First-principles data

## cubic Co2FeAl(111)/hexagonal Zn(0001)
r2SCAN+rVV10 results
work of separation W_sep: 3.48 J m-2
shortest nearest-neighbour distance across the interface: 2.38 angstrom
Φ(Co2FeAl) − Φ(Zn): -0.21 eV